- BaPtCd2 [Cmcm], r2SCAN structure, axes a < c < b: PBEsol + Boltzmann transport with a constant mean free path (remark: not checked against measurements) transverse orbital magnetoresistance Δρ/ρ at Bλ = 100 T nm (averaged over three axes) 3.1 %, transverse orbital magnetoresistance Δρ/ρ at Bλ = 1000 T nm (averaged over three axes) 73 %, orbital Δρ/ρ (B ∥ I, three-axis average, Bℓ = 100 T nm) 1.7 %, orbital Δρ/ρ (B ∥ I, three-axis average, Bℓ = 1000 T nm) 25 %
- lanthanum telluride La2Te5 [Cmcm, orthorhombic], crystal structure from r2SCAN, cell edges a, c, b in order of increasing length: HSE06 + Boltzmann transport with a constant mean free path (remark: not checked against measurements; without dispersion, so weakly bound layers or chains may lie too far apart) transverse orbital magnetoresistance Δρ/ρ at Bλ = 100 T nm (averaged over three axes) 3.4 %, transverse orbital magnetoresistance Δρ/ρ at Bλ = 1000 T nm (averaged over three axes) 190 %, orbital Δρ/ρ (B ∥ I, three-axis average, Bℓ = 100 T nm) 5.6 %, orbital Δρ/ρ (B ∥ I, three-axis average, Bℓ = 1000 T nm) 23 %
- magnesium metal [I4/mmm, tetragonal], relaxed using the r2SCAN functional: PBEsol + Boltzmann transport with a constant mean free path (remark: not checked against measurements; in the main functional it relaxed into a higher symmetry; the lattice has imaginary phonons at 295 K in one or more functionals) transverse orbital magnetoresistance Δρ/ρ at Bλ = 100 T nm (averaged over three axes) 0.99 %, transverse orbital magnetoresistance Δρ/ρ at Bλ = 1000 T nm (averaged over three axes) 26 %, orbital Δρ/ρ (B ∥ I, three-axis average, Bℓ = 100 T nm) 0.59 %, orbital Δρ/ρ (B ∥ I, three-axis average, Bℓ = 1000 T nm) 17 %
- ZrAuGa [P-6m2], r2SCAN structure: r2SCAN with spin–orbit coupling + Boltzmann transport with a constant mean free path (remark: not checked against measurements) transverse orbital magnetoresistance Δρ/ρ at Bλ = 100 T nm (averaged over three axes) 0.84 %, transverse orbital magnetoresistance Δρ/ρ at Bλ = 1000 T nm (averaged over three axes) 43 %, orbital Δρ/ρ (B ∥ I, three-axis average, Bℓ = 100 T nm) 0.32 %, orbital Δρ/ρ (B ∥ I, three-axis average, Bℓ = 1000 T nm) 12 %